Calculated properties

When the (11-20) surface of CdHgTe2 (P3m1) (9.2 Å film) is calculated with r2SCAN, the electron affinity is 3.99 eV.
When tetragonal Ir1 Na4 O4(001) (No. 87) (slab thickness = 9.5 Å) is calculated with PBE (remark: doubtful), the electron affinity is 3.31 eV.